## monoclinic PtAuAg₂ [C2/m, #12], (010) surface plane, 8.5 Å slab
DFT-r2SCAN results
nearest-neighbor distance averaged over all atoms: 2.762 Å
separation of the film's two opposite outermost atomic planes: 7.226 Å
minimum interatomic distance: 2.650 Å

## rhombohedral PdNi₃ [R3̄m, #166], (101̄0) surface plane, 3.7 Å slab
DFT-PBEsol results
nearest-neighbor distance averaged over all atoms: 2.400 Å
separation of the film's two opposite outermost atomic planes: 2.883 Å
minimum interatomic distance: 2.336 Å

## Mg2Sc3Pd4, (0001) film, about 9 Å thick (on the ordered crystal's own axes), with Y for the outermost Sc
DFT-PBEsol results
nearest-neighbor distance averaged over all atoms: 2.763 Å
z_max − z_min of the atomic positions: 7.669 Å
shortest interatomic distance between a substituted site and the remainder of the film: 2.844 Å

## monoclinic CaAl₂O₄ [P2₁/m, #11], (010) surface plane, 3.8 Å slab
DFT-HSE06 results
nearest-neighbor distance averaged over all atoms: 1.915 Å
separation of the film's two opposite outermost atomic planes: 2.161 Å
minimum interatomic distance: 1.828 Å

## orthorhombic Sr₂Zn₃O₅ [Immm, #71], (010) surface plane, 4.2 Å slab
DFT-HSE06 results
nearest-neighbor distance averaged over all atoms: 2.068 Å
separation of the film's two opposite outermost atomic planes: 2.710 Å
minimum interatomic distance: 1.885 Å

## monoclinic La₄Bi₂AsN₂ [C2/m, #12], (010) surface plane, 4.2 Å slab
DFT-r2SCAN results
nearest-neighbor distance averaged over all atoms: 2.449 Å
separation of the film's two opposite outermost atomic planes: 4.412 Å
minimum interatomic distance: 2.134 Å

## Ca2AuGa [Fm-3m], (110) surface, 10.2 Å film
DFT-r2SCAN results
nearest-neighbor distance averaged over all atoms: 3.002 Å
separation of the film's two opposite outermost atomic planes: 7.964 Å
minimum interatomic distance: 2.918 Å

## tetragonal Na₂MgSnSe₄ [I4̄, #82], (100) surface plane, 17.2 Å slab
DFT-PBEsol results
nearest-neighbor distance averaged over all atoms: 2.627 Å
separation of the film's two opposite outermost atomic planes: 16.69 Å
minimum interatomic distance: 2.458 Å

## BeHg4Te5 [Cm], (010) surface, 4.5 Å film
DFT-HSE06 results
nearest-neighbor distance averaged over all atoms: 2.601 Å
separation of the film's two opposite outermost atomic planes: 3.237 Å
minimum interatomic distance: 2.349 Å

## rhombohedral Hf₆InN [R3̄, #148], (112̄0) surface plane, 4.2 Å slab
DFT-r2SCAN results
nearest-neighbor distance averaged over all atoms: 2.255 Å
separation of the film's two opposite outermost atomic planes: 3.239 Å
minimum interatomic distance: 2.072 Å

## Ti3TaRu2 [P4/mmm], (110) surface, 4.3 Å film
DFT-r2SCAN results
nearest-neighbor distance averaged over all atoms: 2.512 Å
separation of the film's two opposite outermost atomic planes: 2.171 Å
minimum interatomic distance: 2.451 Å

## orthorhombic Ag₂S₃ [Fdd2, #43], (010) surface plane, 12.3 Å slab
DFT-r2SCAN results
nearest-neighbor distance averaged over all atoms: 2.229 Å
separation of the film's two opposite outermost atomic planes: 10.35 Å
minimum interatomic distance: 2.070 Å